Computed values

Formula; Space group; System; Method; Remark; Result
TiSnS2Se2; P3m1; Bi substituting for Sn, 1 in 4; PBE+D3(BJ); -; mean density of states in a window of roughly ±0.4 eV centred on EF 0.260 states/eV per atom
trigonal Pt2SnSe6; P-3m1, No. 164; sulfur-for-selenium substitution (site 2 of 3), site fraction 1/24; PBE+D3(BJ); -; mean density of states in a window of roughly ±0.4 eV centred on EF 0.208 states/eV per atom
cubic TiAgCs2F6; Fm-3m, No. 225; -; RPBE; doubtful; "mean density of states in a window of roughly ±0.4 eV centred on EF 0.391 states/eV per atom; spin polarization near the Fermi level 98.82 %"
TiSe2; -; Bi substituting for Ti in a sheet, 14.3% Bi; PBE; -; mean density of states in a window of roughly ±0.4 eV centred on EF 0.196 states/eV per atom